PdBaC$_{3}$ (P6/mmm, No. 191); phonons alone in r2SCAN, at 300 K; electron mean free path λ at 300 K (r2SCAN): 16.8 nm
Li2PtP (R3m); phonons alone in r2SCAN, at 300 K; electron mean free path λ at 300 K (r2SCAN): 6.6 nm
CsCl-type AgMg; phonons alone in r2SCAN, at 300 K; electron mean free path λ at 300 K (r2SCAN): 26.0 nm
LiSc2Cd4Al (P4/mmm); phonons alone in r2SCAN, at 300 K; electron mean free path λ at 300 K (r2SCAN): 10.4 nm
ZrScP$_{2}$ (P4/mmm, No. 123); phonons alone in r2SCAN, at 300 K; electron mean free path λ at 300 K (r2SCAN): 7.8 nm
Hg$_{2}$MgLi (Fm-3m, No. 225); phonons alone in r2SCAN, at 300 K; electron mean free path λ at 300 K (r2SCAN): 10.3 nm
Sn$_{2}$Pd$_{2}$Mg (P-3m1, No. 164); phonons alone in r2SCAN, at 300 K; electron mean free path λ at 300 K (r2SCAN): 21.9 nm
AlTh$_{3}$Si$_{3}$H$_{2}$ (P-62m, No. 189); phonons alone in r2SCAN, at 300 K; electron mean free path λ at 300 K (r2SCAN): 3.6 nm
BaHg3 (P63/mmc); phonons alone in r2SCAN, at 300 K; electron mean free path λ at 300 K (r2SCAN): 2.6 nm
LuMgInGa (Pmmm); phonons alone in r2SCAN, at 300 K; electron mean free path λ at 300 K (r2SCAN): 16.4 nm
K2SrCu (P-3m1); phonons alone in r2SCAN, at 300 K; electron mean free path λ at 300 K (r2SCAN): 35.6 nm
ScYSi$_{2}$H$_{2}$ (Amm2, No. 38); phonons alone in r2SCAN, at 300 K; electron mean free path λ at 300 K (r2SCAN): 14.6 nm
ScAl2C2 (P-3m1); phonons alone in r2SCAN, at 300 K; electron mean free path λ at 300 K (r2SCAN): 8.1 nm
IrScSb (F-43m, No. 216); phonons alone in r2SCAN, at 300 K; electron mean free path λ at 300 K (r2SCAN): 4.5 nm
PbAuCa$_{2}$ (P4/mmm, No. 123); phonons alone in r2SCAN, at 300 K; electron mean free path λ at 300 K (r2SCAN): 8.9 nm
RhPdBa$_{2}$N$_{2}$ (Pmmm, No. 47); phonons alone in r2SCAN, at 300 K; electron mean free path λ at 300 K (r2SCAN): 21.4 nm
In$_{4}$NiCa (Cmcm, No. 63); phonons alone in r2SCAN, at 300 K; electron mean free path λ at 300 K (r2SCAN): 12.0 nm
Ti$_{2}$CSb (P6$_{3}$/mmc, No. 194); phonons alone in r2SCAN, at 300 K; electron mean free path λ at 300 K (r2SCAN): 4.1 nm
ScHoB$_{4}$ (Pbam, No. 55); phonons alone in r2SCAN, at 300 K; electron mean free path λ at 300 K (r2SCAN): 4.7 nm
Al$_{2}$GaPt$_{2}$ (P-3m1, No. 164); phonons alone in r2SCAN, at 300 K; electron mean free path λ at 300 K (r2SCAN): 24.2 nm
HgRhSrH (P-6m2, No. 187); phonons alone in r2SCAN, at 300 K; electron mean free path λ at 300 K (r2SCAN): 18.2 nm
ScMgRhPt (F-43m); phonons alone in r2SCAN, at 300 K; electron mean free path λ at 300 K (r2SCAN): 21.4 nm
Hg$_{4}$Mg$_{2}$YLu (P4/mmm, No. 123); phonons alone in r2SCAN, at 300 K; electron mean free path λ at 300 K (r2SCAN): 13.7 nm
Be$_{2}$Zr$_{2}$SiB (Pmmn, No. 59); phonons alone in r2SCAN, at 300 K; electron mean free path λ at 300 K (r2SCAN): 11.6 nm